First-principles data

DFT-HSE06 predicts that Te (R3̄, rhombohedral) (under 1 GPa pressure) has a calculated minimum direct band gap of 1.214 eV. In the lab, Te (P3121) at ambient pressure shows a band gap of 0.33 eV (298 K).
DFT (LDA) gives FeV₇ (I4/mmm, tetragonal) a density of states N(E) averaged over approximately EF ± 0.2 eV of 1.116 states/eV per atom.
DFT-r2SCAN gives Cu₂Ag₂Ni₃ (I4mm, tetragonal) a volume per atom of 12.7 Å³/atom.
DFT-PBEsol predicts that Fe₄PdCo₂ (I4mm, tetragonal) (+0.8% biaxial strain parallel to (110)) has a magnetic moment per atom of 2.03 μB/atom.
PET-OMat-S (machine-learned potential) gives InAl7As7Bi (Cm) an E_form of -0.36 eV per atom.
DFT-PBEsol predicts that Zr3Cu4SiGe (P-6) has a density of states N(E) averaged over approximately EF ± 0.2 eV of 0.372 states/eV per atom.
DFT-HSE06 gives Al₆Co₅ (Immm, orthorhombic) a volume per atom of 12.0 Å³/atom.
DFT-PBEsol predicts that AuFe₄Ti₅ (P4/mmm, tetragonal) has an E_form of -0.45 eV per atom.
r2SCAN+rVV10 predicts that TiSe₂ (P6₃mc, hexagonal) (-0.8% biaxial strain parallel to (0001)) has a density of states N(E) averaged over approximately EF ± 0.2 eV of 0.273 states/eV per atom.
mBJ predicts that SnCdSSe (P2/m) (-2.4% biaxial strain in the (001) plane) has a calculated energy band gap of 0.40 eV.
M06-SX gives Ga₅InTe₃Se₃ (Cm, monoclinic) (+1% biaxial strain parallel to (001)) a calculated minimum direct band gap of 1.810 eV.
DFT (LDA) gives CoTiGe (P6₃mc, hexagonal) a density of states N(E) averaged over approximately EF ± 0.2 eV of 1.007 states/eV per atom and a ΔE (vs. P6̄2m phase) of 25.76 meV per atom.
PET-MAD-S 1.6 (machine-learned potential) gives Al₄Ga₃P₆Sb (R3m, rhombohedral) an E_form of -0.57 eV per atom.
OFR2 gives Zn₄NbTi (F4̄3m, cubic) (remark: doubtful: it includes the strain energy of another functional's geometry) an E_form of -0.18 eV per atom.
r2SCAN+D3(BJ) gives LaIBr (P2₁/m, monoclinic) a volume per atom of 37.0 Å³/atom.
CHGNet 0.3.0+D3(BJ) (machine-learned potential) predicts that SnGeO4 (Cmmm) (+2.4% biaxial strain in the (100) plane) has a strain energy of 14.12 meV per atom and an average in-plane stress (σxx + σyy)/2 (tensile > 0) of 8.482 GPa.
DFT-r2SCAN gives SnTiBa₂O₆ (Fm3̄m, cubic) a calculated density of 6.635 g/cm³, an average nearest-neighbor distance ⟨dNN⟩ of 2.173 Å, a lattice parameter a of 8.132 Å and a mean distance d_avg of the 12 nearest atoms from the Ba site of 2.876 Å.
EAM (force field) gives Ni₅Ta (F4̄3m, cubic) a volume per atom of 11.9 Å³/atom.
PBEsol+U gives AgPt₄Ca (F4̄3m, cubic) (remark: doubtful) a density of states N(E) averaged over approximately EF ± 0.2 eV of 0.531 states/eV per atom.
PBEsol+DMFT predicts that ZnMoH6 (R-3m) has a maximum dynamically screened moment of a d shell in the paramagnetic state of 0.051 Bohr magnetons and a largest instantaneous d-shell magnetic moment of 1.690 Bohr magnetons.
LAK predicts that Ni₂CoNb₃Si₃ (P3m1, trigonal) (remark: doubtful: the average over energy may be far from the value at the Fermi level itself, and can even change the other way) has a density of states N(E) averaged over approximately EF ± 0.2 eV of 0.411 states/eV per atom.
rVV10 gives C₇H₃IN₄ (P2₁, monoclinic) (under 3 GPa pressure) an electron band mass of 3.46 m_0.
PET-OMat-S (machine-learned potential) gives ScFeMo4 (C2/m) a Voigt–Reuss–Hill shear modulus of 48.45 GPa, a Young's modulus (Voigt–Reuss–Hill average) of 133.2 GPa, a Poisson's ratio from the Hill-averaged bulk and shear moduli of 0.375, a longitudinal wave velocity of the polycrystalline aggregate of 5.346 km/s, a transverse wave speed cT in a polycrystalline solid of 2.392 km/s and an elastic Debye temperature θD of 319.9 K.
SevenNet-0 (machine-learned potential) gives SnNa₂H₅F (I4mm, tetragonal) (remark: doubtful: it relaxed to a cell whose proportions differ from the given one's by over 8%) a frequency of the lowest Γ-point optical mode (negative values denote imaginary frequencies) of 48.10 cm^-1.
DFT-r2SCAN predicts that Al₂Sc₂B₃N₇ (Imm2, orthorhombic) has an electron band mass of 0.54 m_0.
BEEF-vdW predicts that TaHfTiSe₆ (P3m1, trigonal) has a density of states N(E) averaged over approximately EF ± 0.2 eV of 0.384 states/eV per atom.
DFT-PBEsol predicts that Ga₂HgPtBa (I4̄m2, tetragonal) has a volume per atom of 22.6 Å³/atom.
N12 predicts that CoB₂O₄ (C2/c, monoclinic) (up-down-up-down spin configuration) has a magnetic moment per atom of 0.00 μB/atom.
MACE-MPA-0 (machine-learned potential) gives AlGaCo₂Ir₂Hf₂ (P4̄m2, tetragonal) (-0.8% biaxial strain parallel to (001)) a strain energy of 0.580 meV per atom and an average in-plane stress (σxx + σyy)/2 (tensile > 0) of -0.729 GPa.
DFT-r2SCAN gives Au₂Ba (P6/mmm, hexagonal) a density of states N(E) averaged over approximately EF ± 0.2 eV of 0.290 states/eV per atom, a Voigt–Reuss–Hill shear modulus of 18.19 GPa, a Young's modulus (Voigt–Reuss–Hill average) of 48.77 GPa, a C11 of 94.42 GPa, a C12 of 64.72 GPa and a C13 of 32.33 GPa.
SevenNet-l3i5 (machine-learned potential) gives MgBa₂N₆Ge₆O₆ (R3̄, rhombohedral) a C11 of 37.90 GPa, a C12 of 24.77 GPa, a C13 of -0.45 GPa, a C33 of 32.98 GPa and a C44 of 7.54 GPa.
DFT-PBEsol gives AlTa₅C₂ (P6̄m2, hexagonal) (at the lattice parameters of Hf₅AlC₂) a density of states N(E) averaged over approximately EF ± 0.2 eV of 0.729 states/eV per atom.